Crystal, Symmetry, System, Theory, Result
rhombohedral Hf3Ti2N5, R-3m, -2.4% biaxial strain in the (0001) plane, PBE, volume 10.6 Å³ per atom
cubic Ba2AgSb, Fm-3m, "+1% biaxial strain in the (110) plane, other dimensions held", HSE06@PBE, theoretical energy band gap 0.51 eV